DFT results

r²SCAN run on amorphous Al₀.₇₇Si₀.₂₃O₁.₆₁ (remark: a learned potential made the glass) finished: static dielectric constant = 7.32
r²SCAN+rVV10 run on amorphous Si₀.₃₅Al₀.₃₁B₀.₂P₀.₁₄O₁.₈₁₅ (remark: a learned potential made the glass) finished: density = 2.307 g/cm³, Young's modulus = 61.2 GPa, mean coordination of the cations = 3.85, mean bond length = 1.615 Å, formation energy = -2.84 eV/atom
r²SCAN with HSE06's shift run on amorphous Ge37As24Te39 (remark: a learned potential made the glass; this method failed a lab check: Tauc gap, between like materials) finished: calculated Tauc gap = 0.439 eV
r²SCAN with HSE06's shift run on amorphous Ge₀.₁₅As₀.₃₄Se₀.₅₁ (remark: a learned potential made the glass; this method failed a lab check: Tauc gap, between like materials) finished: calculated Tauc gap = 1.49 eV
r²SCAN with HSE06's shift run on amorphous In₀.₂Ge₀.₁₇Te₀.₆₃ (remark: a learned potential made the glass; this method failed a lab check: Tauc gap, between like materials) finished: calculated Tauc gap = 0.644 eV
r²SCAN+rVV10 run on amorphous Sn₀.₄₆Zn₀.₂₈Si₀.₂₆O₁.₇₂ (remark: a learned potential made the glass) finished: density = 5.244 g/cm³, Young's modulus = 99.4 GPa, mean coordination of the cations = 4.97, mean bond length = 1.956 Å, formation energy = -2.04 eV/atom
r²SCAN with HSE06's shift run on amorphous Ge₀.₅Sb₀.₁₃Se₀.₁₆S₀.₂₁ (remark: a learned potential made the glass) finished: refractive index at 1550 nm = 4.197
HSE run on amorphous Al₀.₅₅Y₀.₃₁Si₀.₁₄O₁.₅₇ (remark: a learned potential made the glass) finished: calculated gap with tail states = 5.33 eV
r²SCAN run on amorphous aluminum silicon zirconium boron oxynitride (Si/(Al+Si+Zr+B) = 0.38, Zr/(Al+Si+Zr+B) = 0.1, B/(Al+Si+Zr+B) = 0.09, N/(N+O) = 0.16) (remark: a learned potential made the glass) finished: static dielectric constant = 8.06
r²SCAN+rVV10 run on amorphous Ta61Bi29Al10 oxide (remark: a learned potential made the glass) finished: density = 7.841 g/cm³, Young's modulus = 79.1 GPa, mean coordination of the cations = 5.65, mean bond length = 2.067 Å, formation energy = -2.66 eV/atom
r²SCAN run on amorphous In₀.₈₂Zn₀.₁₁Ge₀.₀₇O₁.₄₈ (remark: a learned potential made the glass) finished: static dielectric constant = 15.7
r²SCAN+rVV10 run on amorphous Hf72Y28 oxide (remark: a learned potential made the glass) finished: density = 8.262 g/cm³, Young's modulus = 134 GPa, mean coordination of the cations = 6.45, mean bond length = 2.165 Å, formation energy = -3.78 eV/atom
r²SCAN run on amorphous zirconium aluminum hafnium yttrium oxynitride (Al/(Zr+Al+Hf+Y) = 0.31, Hf/(Zr+Al+Hf+Y) = 0.11, Y/(Zr+Al+Hf+Y) = 0.11, N/(N+O) = 0.12) (remark: a learned potential made the glass) finished: static dielectric constant = 19.4
r²SCAN with HSE06's shift run on amorphous Ge₀.₃₅Te₀.₄S₀.₂₅ (remark: a learned potential made the glass; this method failed a lab check: Tauc gap, between like materials) finished: calculated Tauc gap = 0.660 eV
r²SCAN with HSE06's shift run on amorphous Zn₀.₄₁Sn₀.₃₂Ga₀.₂₇O₁.₄₅₅ (remark: a learned potential made the glass) finished: refractive index at 633 nm = 2.011
r²SCAN+rVV10 run on amorphous Ge₀.₃₄As₀.₂₆Te₀.₄ (remark: a learned potential made the glass) finished: density = 5.261 g/cm³, Young's modulus = 26.8 GPa, mean coordination = 2.94, mean bond length = 2.596 Å, formation energy = 0.0785 eV/atom
r²SCAN+rVV10 run on amorphous In₀.₃₈Sn₀.₂₄Zn₀.₂₁Hf₀.₁₇O₁.₆ (remark: a learned potential made the glass) finished: density = 7.094 g/cm³, Young's modulus = 118 GPa, mean coordination of the cations = 5.54, mean bond length = 2.099 Å, formation energy = -2.11 eV/atom
r²SCAN run on amorphous Hf54Y35Al11 oxide (remark: a learned potential made the glass) finished: static dielectric constant = 19.1
r²SCAN+rVV10 run on amorphous Al₀.₆₁Hf₀.₃₃Ti₀.₀₆O₁.₆₉₅ (remark: a learned potential made the glass) finished: density = 5.724 g/cm³, Young's modulus = 154 GPa, mean coordination of the cations = 5.24, mean bond length = 1.939 Å, formation energy = -3.40 eV/atom
r²SCAN run on amorphous Ge47As8Se45 (remark: a learned potential made the glass) finished: static dielectric constant = 19.3
r²SCAN run on amorphous Al₀.₅₁Lu₀.₄₁Hf₀.₀₈O₁.₅₄ (remark: a learned potential made the glass) finished: static dielectric constant = 11.7
r²SCAN+rVV10 run on amorphous In45Sn34Ga21 oxide (remark: a learned potential made the glass) finished: density = 6.506 g/cm³, Young's modulus = 116 GPa, mean coordination of the cations = 5.53, mean bond length = 2.078 Å, formation energy = -1.82 eV/atom
r²SCAN+rVV10 run on amorphous Ga₀.₅₂Zn₀.₁₉Si₀.₁₇In₀.₁₂O₁.₄₉ (remark: a learned potential made the glass) finished: density = 5.009 g/cm³, Young's modulus = 104 GPa, mean coordination of the cations = 4.58, mean bond length = 1.912 Å, formation energy = -2.11 eV/atom
r²SCAN run on amorphous Ni₀.₈₂La₀.₁₂P₀.₀₆ (remark: a learned potential made the glass) finished: density = 8.208 g/cm³, mean coordination = 11.4, mean bond length = 2.628 Å, formation energy = -0.156 eV/atom